Within HISS, interstitial O2 in a-InGaZnO with In:Ga:Zn = 5:1:6 (at a site beside a void where it rests at charge 0 as a triplet O2 molecule, with O bonded to Zn at 2.41 Å, and O bonded to Zn at 2.44 Å, Zn at 2.47 Å) (remark: a learned potential made the glass; not checked against measurements, and a related check on crystals missed; one site in one model) is found to have a (0/2-) charge transition level below the CBM of 0.74 eV, a (0/1-) charge transition level below the CBM of 1.13 eV and a (1-/2-) charge transition level below the CBM of 0.35 eV. Within r2SCAN, interfacial Bi in the Cu(111)/Si3N4(0001) coincidence interface (beta polymorph of Si3N4) (one impurity atom per 0.50 nm², near-coincidence match of 9:1 surface cells, in-plane rotation 0°, misfit accommodated by straining Si3N4 -0.3% and -0.3%) (remark: this method missed its lab check; an idealized interface, with no sites tried inside the Si3N4; the conductor would break within itself first; the fracture surfaces are metastable; includes a transfer of charge that parted faces wouldn't have) is found to have a Rice-Wang ΔW_sep per solute, solute retained on the cleaved Si3N4 surface (< 0 embrittling) of -1.20 eV and a ΔW_sep (solute on the Si3N4 fracture surface) of -0.39 J/m^2. Within r2SCAN+rVV10, WCl5 on an initially clean TiO2(101) surface, anatase polymorph (molecular adsorption, coverage 0.86 nm⁻²) is found to have a Q_Bader(adsorbate), net of -0.21 e, a VL shift upon adsorption of 0.62 eV and an adsorbate spin magnetic moment from Hirshfeld partitioning (absolute value) of 1.00 Bohr magnetons. The antiphase boundary on (110) in AlSb in F-43m (with 2×10²⁰ free holes per cm³) was studied in PBEsol on r2SCAN geometries (remark: not checked against measurements), where its planar fault energy equals 374 mJ/m².